| Compound | Space group | Case | Theory | Remark | Result |
|---|---|---|---|---|---|
| gas-phase protolysis Pt(MeCp)(CH3)3 + (CH3)2NNH2 → Pt(CH3N(CH3)NH)(MeCp)(CH3)2 + CH4 | - | - | ωB97X-D3(BJ) | - | reaction entropy ΔSr (298 K, 1 bar) -56.3 J/(mol K); ZPE contribution to the enthalpy of reaction -4.5 kJ/mol |
| atomic H adsorbed on Si-terminated MnP-type RhSi(011) (axes b < a < c) precovered with 4.4 PF3 per nm² | - | in-plane cell area 1.58 nm² | rev-vdW-DF2 | this method missed its lab check on clean surfaces | E_form (ref. H2(g)) -0.28 eV; ΔE_ads relative to the clean surface (positive = weaker adsorption) 0.01 eV |
| OH-terminated α-cristobalite SiO2(101) with 4.9 OH nm⁻² as single silanols | - | reaction O-H* + InMe2(dmp) → O-InMe(dmp)* + CH4 (first ligand exchange; dmp = 3-dimethylaminopropyl), in-plane supercell area of 1.63 nm² | HSE06-D3(BJ)//r2SCAN+rVV10 | not checked against measurements | adsorption energy E_ads of the reactant (negative = exothermic) -0.90 eV; E_rxn (non-interacting reactants to non-interacting products) -1.73 eV; reaction energy from separated reactants to separated products at the most favorable site found -1.99 eV; reaction energy ΔEr before product desorption, referenced to the separated reactants -1.46 eV |
| AlN(10-10) slab with a single H adsorbed on every top-layer N and a single NH2 on every top-layer Al | - | band of the torsion of CH3 bonded to N (mixed with the skeletal bend at Hf bonded to five N; rock of CH3 bonded to N; one mode per cell) at the reacting site after the step N-H* + Hf(NMe2)4 → N-Hf(NMe2)3* + HNMe2, in-plane cell area of 0.9 nm² | rev-vdW-DF2 | the product may have lower forms; less sure, as it couples to atoms that were held | wave number (harmonic) 301 1/cm |
| rutile TiO2 | - | Mo_Ti, charge 0, spin 1, about C2h symmetry, nucleus: O with 2 Ti at 1.89 to 1.95 Å and 1 Mo at 2.05 Å, 2.05 Å from the atom with the most spin, mean of 2 alike | HSE | - | isotropic hyperfine interaction with the oxygen-17 nucleus 1.82 MHz; ¹⁷O dipolar hyperfine coupling T (A∥ = a_iso + 2T) 2.32 MHz; local spin population from Voronoi analysis 0.068 electrons; site-projected net spin of p character (PAW sphere) 0.021 electrons |
| an adlayer of CH on Al-terminated Ni2Al3(10-11) | - | 1.21 nm² cell | rev-vdW-DF2 | the surface itself rearranges | φ (coverage 9.9 nm⁻²) 3.89 eV; Bader net charge per adsorbed species (mean) at 9.9/nm² -2.09 e; φ (coverage 10.8 nm⁻²) 3.79 eV; Bader net charge per adsorbed species (mean) at 10.8/nm² -2.11 e |
| Si(110), with one H on each top Si atom | - | etch step (*Si)(*SiH)2Si(NH2) + HF(g) → (*Si)(*SiH)SiF(NH2) + *SiH2 (HF breaking the Si-Si chain bond), 1.25 nm² cell | rev-vdW-DF2//r2SCAN+rVV10 | not checked against measurements | adsorption energy E_ads before reaction (negative = exothermic) -0.52 eV; reaction energy from separated reactants to product -0.01 eV; product energy relative to the separated reactants at the best site found -0.09 eV |
| ZnSnO3 glass | - | reaction Zn-O + H2O → Zn-OH + H-O of one molecule with one Zn-O bond, one representative bond, r = 2.06 Å, attacked atom Zn (neighbors O ×4), leaving atom O (neighbors Zn ×3, Sn ×1, angles to the bond 86°/109°/118°) | transition-state theory on r2SCAN+rVV10 | not checked against measurements; a learned potential made the glass; other bonds change too; includes the molecule's move from another atom, where it may react more easily; no tunnelling or back reaction | common logarithm of the preexponential factor A in s⁻¹ (T = 25 °C, zero-point contribution included) 12.7; common logarithm of the preexponential factor A in s⁻¹ (T = 400 °C, zero-point contribution included) 13.0; common logarithm of the preexponential factor A in s⁻¹ (T = 900 °C, zero-point contribution included) 13.1 |
| beta-Si3N4 | - | (Ti_Si + v_N) complex, 3-fold Si-coordinated N site, mean distance 1.73 Å, total magnetic moment 0 μB for q = +1 and 1 μB for q = 0 | DD-r2SCAN | such values missed their lab check | vertical optical emission energy, conduction band to defect, charge +1 before capture 3.82 eV; Franck-Condon photoionization energy for electron release from charge 0 5.47 eV; vertical transition energy for radiative hole capture, initial charge state 0 1.48 eV; vertical photoionisation energy for hole release from charge state +1 3.13 eV |
| hydroxylated monoclinic HfO2 (001) facet with 7.6 μ-OH groups per nm² | - | C atom (bonded to 3 H and C) of intact adsorbed EtOH, areal coverage of 0.95 per square nanometer | r2SCAN+rVV10 | - | d_C-H 1.09 angstrom; bonded C–C distance 1.51 angstrom; height h above the top non-H atom of the adsorbate-free slab 2.6 angstrom |
| RhAl | Pm-3m, no. 221 | copper diffusion by exchange with a vacancy, occupying the Al lattice site, associated with a missing Al atom | optB86b-vdW on r2SCAN geometries | not checked against measurements; activation energies built on it missed their lab check | activation energy for migration in three dimensions 2.23 eV; highest transition-state energy among the impurity hops, referenced to the ground-state impurity–vacancy complex 2.23 eV |
| HCl* → Cl* + H* on Cl-precovered Rh(211) (5.6 Cl atoms/nm²) | - | in-plane cell area 1.07 nm² | rev-vdW-DF2 | - | length of the breaking Cl-H bond in the transition state 1.53 angstrom; magnitude of the TS imaginary frequency with the slab atoms held fixed 561 1/cm; q_Bader(ads) at the TS -0.09 e; ZPVE correction to the forward barrier height -0.12 eV |
| an O vacancy near the interface of amorphous HfO2 on amorphous SiO2 (model 2) | - | 1.2 Å into the amorphous SiO2 from interface 1, total charge 0, reaction: Si-Si + H2O → Si-OH + H-Si | RPBE | one path at one site in one model; not checked against measurements | relative energy of the initial state (zero: separated neutral site and H2O gas molecule) 0.10 eV; apparent reaction barrier measured from the isolated neutral site and gaseous H2O 2.43 eV; final-state energy relative to the isolated neutral site and gas-phase H2O 0.59 eV |
| c-BN | - | (Si_B + Si_B) complex, lowest-energy configuration for each charge state | HSE | not checked against measurements | minimum principal component of the elastic dipole tensor for q = 0 (positive = expansive) 28.3 eV; P2 (q = 0), elastic dipole tensor eigenvalue with P1 ≤ P2 ≤ P3 (positive for expansion) 39.9 eV; P1 in the 0 charge state (elastic dipole principal values ordered P1 ≥ P2 ≥ P3, positive for dilatation of the crystal) 40.9 eV |
| reaction Mo((CH3)3CNH)((CH3)3CN)N* → Mo((CH3)3CN)N* + (CH3)3CNH* on Mo/N-terminated β-Mo2N(001) | - | - | harmonic transition-state theory on rev-vdW-DF2 | this method missed its lab check on barriers | log10(kf/s⁻¹) at 200 °C 2.1; log10(kf/s⁻¹) at 300 °C 3.9; log10(kf/s⁻¹) at 400 °C 5.3 |
| V_O–S complex near the a-La2O3/a-SiO2 interface | - | 1.8 Å from interface 1 on the amorphous La2O3 side | r²SCAN | one site in one model; a metastable level in HSE06; the glass itself may hold the carrier; the defect moves or rebonds away from this site; includes a wider rearrangement of the stack; an unsure charge correction; its depth differs with its charge; the same calculation in HSE06 missed its lab check | (+5/+4) charge transition level above the VBM of amorphous La2O3 0.69 eV; (+3/+2) charge transition level above the VBM of amorphous La2O3 0.32 eV |
| initially pristine wurtzite-phase ZnO (10-10) after 1 O → 2 Br exchange at 3.0 O per nm² | - | surface area of 1.34 nm² per cell | HSE06//r2SCAN+rVV10 | a rebuilt layer, which a real surface needn't reach | vacuum-level shift ΔE_vac from the unmodified surface, with the slab-interior potential as reference 0.48 eV |
| HfZrO4 | Pc | C on O's site next to Sr on Hf's site, polar orthorhombic phase, Hf and Zr in alternate (001) planes, charge +1, spin 1/2, on the O site with 2 Hf and 2 Zr at a mean 2.19 Å, about C1 symmetry | r2SCAN on HSE06 geometries | this charge is never the stable one | total carbon spin population 0.56 electrons; total hafnium spin population 0.06 electrons; total oxygen spin population 0.27 electrons; total strontium spin population 0.00 electrons; total zirconium spin population 0.11 electrons |
| aqueous cleavage of the Ge-O bond of Ge(GeH3)3-OH (a cluster model of germanium) by acid hydrolysis with H3O⁺ | - | 3 extra explicit H2O, [etchant] = 1 M, associative pathway | ωB97M-V/SMD//B3LYP-D4 | this method missed its lab check | electronic energy of the reactant complex relative to the isolated reactants -55.0 kJ/mol; electronic energy of the first transition state (Ge–O bond formation with hydrogen transfer) with respect to the isolated reactants -30.0 kJ/mol; electronic energy of the intermediate adduct with respect to the isolated reactants -48.0 kJ/mol; ΔE_elec of the product complex vs. separated reactants -54.5 kJ/mol |
| *Si2H6 + *Cl → *SiH3SiH2 + *HCl on NiSi(010) (Ni/Si-terminated, cell axes b < a < c) | - | - | harmonic transition-state theory on optB88-vdW//rev-vdW-DF2 | the same calculation in rev-vdW-DF2 missed its lab check on barriers; an adsorbate has partly split; the barrier may be far too high, as the path may not begin at the reactant's lowest pose | log10(kf/s⁻¹) at 200 °C, per site at unit coverages 0.0; log10(kf/s⁻¹) at 300 °C, per site at unit coverages 2.3; log10(kf/s⁻¹) at 400 °C, per site at unit coverages 4.0 |
| bare (-111) surface of monoclinic ZrO2 | - | surface Zr atom (bonded to 6 O, and to Cl of the adsorbate; 1.3 Å below the adsorbate-free surface's top heavy atom; one of 3 alike) beside intact adsorbed TiCl4, areal coverage of 0.75 per square nanometer | HSE06 ΔSCF on r2SCAN+rVV10 geometries | its lab check passed, but had no case like this; its calibration, in a metal, may not carry over; less sure for a transition metal in a compound | Zr 3d5/2 core ionization energy (relative to the vacuum level of the surface with no adsorbate, calibrated using one experimental peak) 186.86 eV |
| the aqueous cleavage of the In-As bond of In(OH)2(H2O)-AsH2 (a cluster model of InAs) by H2SO4 | - | 3 further explicit waters, etchant at 1 mol/L, its parts already together, a path on which the metal first binds the new group | LC-ωPBE-D3(BJ)/SMD//B3LYP-D4 | this method missed its lab check; includes the metal's uptake of water; the metal may hold too few waters | Gibbs energy ΔG of the In–As bond-breaking transition state TS3 at 25 °C referenced to infinitely separated reactants -31.2 kJ/mol; free energy of the product complex with respect to the isolated reactants at 25 °C -65.2 kJ/mol |
| complex of added sulfur and a trivalent carbon center (back-bonded to three Si) near the interface in SiO2-covered polar-face 4H-SiC | - | 4H-SiC(000-1) C-face/SiO2, interface no. 2, 0.9 Å on the semiconductor side | HISS | one site in one model; a lower structure may be missing; its depth differs with its charge; the same calculation in HSE06 missed its lab check | position of the +1/0 charge transition level relative to the valence-band maximum of 4H-SiC 0.63 eV; position of the 0/-1 charge transition level relative to the valence-band maximum of 4H-SiC 2.53 eV |
| reaction SiH3CH3* → CH3* + SiH3* on Si-terminated tetragonal MoSi2(112) precovered with 4.0 PF3 per nm² | - | in-plane cell area 1.24 nm² | harmonic transition-state theory on r2SCAN+rVV10//rev-vdW-DF2 | the same calculation in rev-vdW-DF2 missed its lab check on clean surfaces' barriers; the layer has a lower arrangement that the search missed; counts from the reactant's rearranged layer; the top may be too high, as its layer is in a higher form than the reactant's; the search may have missed a lower arrangement of the layer; only an estimate, as no saddle converged | base-10 logarithm of the reaction probability per incident gas molecule at 300 °C, if not blocked by the layer -20.1 |
| diamond(111) with complete H termination of the top C atoms, one H each | - | ordered monolayer of the alkyne C6H10 (C-H* + R-C≡CH → C-CH=CHR*, R = butyl), molecular coverage 4.56 nm⁻², 1 per periodic cell | optB88-vdW on rev-vdW-DF2 geometries | not checked against measurements | SAM formation energy per molecule vs the unfunctionalized surface and gas-phase precursor (negative if exothermic) -1.64 eV |
| a-In–Ga–Zn–O with cation ratio In:Ga:Zn = 10:1:1 | - | O atom (neighbours In at 2.12 Å (which has 6 O), In at 2.15 Å (6 O), In at 2.15 Å (6 O), In at 2.49 Å (6 O)), no defects, quench #6, broadening = 1 eV, energy calibrated to expt. ZnO peak | r2SCAN with half a core hole | not checked against measurements; a learned potential made the glass | oxygen K-edge photoabsorption cross section at peak 1 of 2 0.94 Mb; O K-edge XAS peak cross-section (peak 2 of 2) 0.95 Mb |
| normal spinel MgAl2O4 | - | Ti_Mg, using elemental reference phases for the atomic chemical potentials | rev-vdW-DF2 with HSE06 band edges | not checked against measurements | E_form (EF at midgap) 0.34 eV; favoured charge state with the Fermi energy at the middle of the band gap 2 e |
| a-In–Ga–Zn–O with cation ratio In:Ga:Zn = 3:2:1 | - | In atom (bonded to 6 O; 3.40 Å from the defect) at an O vacancy holding one H (charge -1; as H on metal; the missing O was bonded to 2 In and 2 Ga; nearest metals Ga at 1.6 Å, Ga at 1.7 Å, In at 2.5 Å, In at 2.9 Å and In at 3.5 Å) | HSE06 on r2SCAN geometries | such values missed their lab check, which had only other elements; a learned potential made the glass; metals trap two of the electrons, and in HSE06 such forms are almost never as stable as charge +1; includes a lasting rearrangement of the glass | ¹¹⁵In NQCC (C_Q) -150 MHz |
| H_i defect in amorphous In-Hf-Zn oxide, cation ratio In:Hf:Zn = 3:1:2 | - | S4 (145-atom structural model) | HSE06 (relaxed in HSE06) + transition-state theory with r2SCAN prefactors | a learned potential made the glass; the activation energy is too high, to judge by measurements on In-Ga-Zn oxides | diffusion activation energy of the defect (charge state +1, 100–400 °C) 1.17 eV; lg(D0 / cm² s⁻¹), charge state +1, Arrhenius fit over 100–400 °C -2.4 |
| outward N diffusion at stepped Ru(10-15) | - | most weakly bound atom of a 4.9 atoms/nm² N adlayer (5 per cell), the rest remaining adsorbed, from its most stable site at a depth of 2.15–4.3 Å to its most stable subsurface site within 2.15 Å of the surface | BEEF-vdW on rescaled rev-vdW-DF2 geometries | not checked against measurements; not the effective barrier, as the route passes a lower minimum that would trap the atom | energy of the saddle point relative to the starting site, without zero-point energy 0.99 eV |
| wurtzite GaN | P6_3mc, no. 186 | (Ge_Ga + Mn_Ga) complex, charge 0, spin 5/2, about C1 symmetry, nucleus: Mn with 4 N at 2.06 to 2.11 Å, part of the defect and with the most spin | HSE | - | local spin population from Voronoi analysis 4.569 electrons; net s-electron spin within the atom's projector augmented-wave sphere 0.028 electrons; site-projected net spin of p character (PAW sphere) 0.071 electrons; integrated d spin density inside the atomic PAW sphere 4.305 electrons |
| HI* → H* + I*, Al3Sc(111), Al/Sc-terminated, 6.0 I·nm⁻² pre-adsorbed | - | in-plane cell area 1.16 nm² | r2SCAN+rVV10//rev-vdW-DF2 | not checked against measurements | reaction energy at infinite separation of the adsorbed species -1.38 eV |